Task: estimate the r2SCAN result for Zr_Sc-Zr_Sc in cubic scandium oxide (ground-state configuration in each charge state) (remark: the supercell may bias an open shell's anisotropy; not checked against measurements).
Answer: slope of the formation energy with tensile biaxial strain in the (001) plane (charge -1, Fermi level at the valence band top, minimum over orientations) -113 meV/%, slope of the formation energy with tensile biaxial strain in the (001) plane (charge -1, Fermi level at the valence band top, maximum over orientations) -105 meV/%, slope of the formation energy with tensile strain under uniaxial stress along [110] (charge -1, Fermi level at the valence band top, minimum over orientations) -67 meV/% and slope of the formation energy with tensile strain under uniaxial stress along [110] (charge -1, Fermi level at the valence band top, maximum over orientations) -19 meV/%

Task: estimate the HSE06 result for a Rh_i center in monoclinic hafnium oxide (ground-state configuration in each charge state) (remark: the supercell may bias an open shell's anisotropy; not checked against measurements).
Answer: slope of the formation energy with tensile biaxial strain in the (001) plane (charge +2, Fermi level at the valence band top) -131 meV/% and slope of the formation energy with tensile strain under uniaxial stress along [100] (charge +2, Fermi level at the valence band top) -22 meV/%